Simulation summary

Ca(VO)2(PO4)2 [Fdd2] (temperature: 600) was studied in HSE06 (remark: without scattering by spins), where its lattice thermal conductivity along the most conductive direction at 600 K from the Boltzmann transport equation with HSE06 equals 2.54 W/mK, its κL,avg (600 K, isotopically pure, BTE, HSE06) equals 2.09 W/mK, its κ_lat (a axis, 600 K, HSE06 BTE) equals 1.83 W/mK, its BTE-calculated LTC along the b axis at 600 K using HSE06 equals 1.91 W/mK and its lattice thermal conductivity along the c axis at 600 K (BTE, HSE06) equals 2.54 W/mK.